low-density a-InGaZnO₄ (ρ = 5.24 g/cm³), O atom (of a hydroxyl; neighbours Ga at 1.85 Å (which has 4 O), Zn at 2.04 Å (3 O); H at 0.984 Å; 0.98 Å from the defect) at interstitial H (charge -1; as a hydroxyl; nearest metals Ga at 2.3 Å, Zn at 2.6 Å, Ga at 2.7 Å, Ga at 3.0 Å and In at 3.6 Å) / r²SCAN (remark: such values missed their lab check; a learned potential made the glass; metals trap two of the electrons, and in HSE06 such forms are almost never as stable as charge +1) / nuclear quadrupole coupling constant C_Q of ¹⁷O: 7.23 MHz / EFG asymmetry parameter η: 0.47